DFT results

compound, space group, method, result
Sr2Ag3In2, Cmcm, DFT (r2SCAN), interband ε2 (0.5 eV) 75; interband ε2 (0.75 eV) 47; interband ε2 (1 eV) 31; interband ε2 (1.25 eV) 23; interband ε2 (1.5 eV) 17; interband ε2 (2 eV) 17
TlHBr2, I4/mcm, r2SCAN+rVV10, nearest neighbours (H–Br) 1.70 Å; nearest neighbours (Tl–Br) 3.40 Å
BaAl2P2, P21/c, DFT (r2SCAN), bulk modulus 49 GPa
CaPd5Sn3, Cmcm, DFT (r2SCAN), unscreened plasma energy of free electrons 3.37 eV; least unscreened plasma energy over polarisations 3.00 eV; plasmonic quality −ε1/ε2 at 633 nm 0.49; sunlight absorbed by an opaque piece 37 %; daylight through a 10 nm film 31 %; width of hyperbolic range 0.00 eV
Pb2FeIrO8, Cmmm, DFT (r2SCAN), volume 12.3 Å³ per atom
Ag14GaSn, Amm2, DFT (r2SCAN), "electrons per atom (filled shells, Ag 4d) 9.9; band centre from the Fermi level (filled shells, Ag 4d) -4.85 eV; electrons per atom (filled shells, Ga 4s) 1.5; band centre from the Fermi level (filled shells, Ga 4s) -6.12 eV; electrons per atom (filled shells, Ga 4p) 2.5; band centre from the Fermi level (filled shells, Ga 4p) -3.49 eV"
KYSeS, R3m, r2SCAN + spin-orbit coupling, r2SCAN gap with the coupling 2.31 eV
VMn2Co, P4/mmm, DFT (r2SCAN), absorption of a small sphere in water (400 to 700 nm) 8.4 μm²/μm³; absorption of a small sphere in water (700 to 1350 nm) 5.5 μm²/μm³